First-principles data

Calculations on Na2LiNpCl8 (P2/m) with r2SCAN+U yield a magnitude of the Li quadrupole coupling constant of 0.311 MHz and a highest NQR transition frequency for Li of 0.156 MHz. Calculations on Pd$_6$Ca$_2$Te (C2/m) with r2SCAN yield a real part of the dielectric function at 633 nm of -1.4 and an imaginary part of the dielectric constant at a wavelength of 633 nm of 13. With r2SCAN, we obtain for Al$_4$InAu$_3$Y$_2$ (P$\bar{4}$m2) a volume of 20 Å3/atom. Calculations on BiCu3O2(SeO3)2Cl (Pmmn) with r2SCAN+U+rVV10 yield a computed smallest direct band-gap energy E$_g$,dir of 1.97 eV and a computed fundamental gap including spin–orbit effects of 1.81 eV. Calculations on La$_2$NCl$_3$ (Ibam) with HSE06 yield a computed smallest direct band-gap energy E$_g$,dir of 4.47 eV and a computed fundamental gap including spin–orbit effects of 4.46 eV. With r2SCAN+U, we obtain for UCrO$_4$ (Pbcn) an electron effective mass m* of 8.90 m₀. Calculations on IrEu$_2$CaO$_6$ (P2$_1$/c) with r2SCAN yield an electron occupation of the 2p subshell per oxygen atom of 4.9 and a mean energy of the filled oxygen 2p states measured from the Fermi level of -3.73 eV. Calculations on CdCsAsO$_4$ (P2$_1$/m) with HSE06 yield a computed bandgap of 4.4 eV. Calculations on PuCe$_3$O$_8$ (R$\bar{3}$m) with r2SCAN+U yield an avg. Bader charge (Ce) of 2.42 e, an avg. Bader charge (Pu) of 2.52 e and an avg. Bader charge (O) of -1.22 e. With r2SCAN, we obtain for Ga$_2$Ag$_4$MgCa (R$\bar{3}$m) an avg. Bader charge (Ca) of 1.39 e, an avg. Bader charge (Mg) of 1.59 e, an avg. Bader charge (Ag) of -0.69 e and an avg. Bader charge (Ga) of -0.10 e. With r2SCAN+rVV10, we obtain for Sn$_2$CaSb$_2$ (R$\bar{3}$m) an EFG tensor eigenvalue V$_{zz}$ for Ca of 0.30 ×10²¹ V/m², a calcium electric field gradient (EFG) asymmetry parameter of 0.00, a magnitude of the Ca quadrupole coupling constant of 0.294 MHz, a highest NQR transition frequency for Ca of 0.063 MHz, an EFG tensor eigenvalue V$_{zz}$ for Sn of -3.72 ×10²¹ V/m² and a tin electric field gradient (EFG) asymmetry parameter of 0.00. Calculations on PtErAs (P6$_3$/mmc) with r2SCAN yield an EFG tensor eigenvalue V$_{zz}$ for As of -9.17 ×10²¹ V/m², an arsenic electric field gradient (EFG) asymmetry parameter of 0.00, a magnitude of the As quadrupole coupling constant of 69.0 MHz and a highest NQR transition frequency for As of 34.5 MHz. With r2SCAN+rVV10, we obtain for CsNa2PuI6 (R3) a conduction-band density-of-states effective mass of 12 m₀, an effective density of states in the conduction band at 300 K of 1e+21 cm^-3, an E(next same-spin CB) − E(lowest CB) of 0.02 eV, a spin splitting between the conduction band edges of 1.72 eV, a hole DOS mass m$_{dh}$ of 18 m₀ and a hole effective density of states (Nv) at 300 K of 2e+21 cm^-3. Calculations on gadolinium-155 Mössbauer spectra of CrGdTeO$_6$ (P$\bar{3}$1c) with r2SCAN yield a Gd isomer shift relative to the SmPd$_3$ source of 0.55 mm/s, a nuclear quadrupole coupling constant of gadolinium of -3.75 mm/s, an EFG tensor eigenvalue V$_{zz}$ for Gd of -8.53 ×10²¹ V/m² and a gadolinium electric field gradient (EFG) asymmetry parameter of 0.00. With r2SCAN+U, we obtain for BaYFe4O7 (C2) a ΔE to next VB (same spin) of 0.13 eV. With r2SCAN+rVV10 shifted to the HSE06 gap, we obtain for Bi$_4$Al$_2$Ba$_3$ (C2/c) a refractive index at 589 nm in a direction 7° from the a axis of 4.15, a refractive index at 589 nm for light polarized along b of 4.27 and a refractive index at 589 nm nearly normal to the ab plane of 4.36. With r2SCAN, we obtain for Ca2IrC (P4/mmm) a shortest Ir–C bond length of 1.91 Å and a shortest Ca–C bond length of 2.56 Å. With r2SCAN, we obtain for Pt$_3$Ba$_2$ (Cmce) a volume of 25 Å3/atom. With r2SCAN, we obtain for Li4YPu3S8 (R-3m) an energy separation between the spin-up and spin-down valence band maxima of 1.64 eV and an onset of opposite-spin states above the bottom of the conduction band of 0.70 eV. With r2SCAN, we obtain for DyAl (Pm-3m) a wavelength of the dip in R(λ) of 450 nm and a reflectance at the dip minimum of 58 %. Calculations on PdTh$_6$Sb$_2$ (P$\bar{6}$2m) with r2SCAN+rVV10 yield a CIELAB lightness L* of 86, an a* (CIELAB colour) of -1, a b* value of 9 and a C* (CIELAB color) of 9. Calculations on Pa2GeS6 (Pnnm) with r2SCAN+rVV10 yield a formation enthalpy of -1.4 eV/atom. Calculations on Cu$_2$GeSe$_3$ (P31m) with r2SCAN yield a shortest Cu–Se bond length of 2.34 Å and a shortest Ge–Se bond length of 2.39 Å. With r2SCAN, we obtain for VBeRbSe$_3$ (Cmcm) a formation enthalpy of -1.1 eV/atom.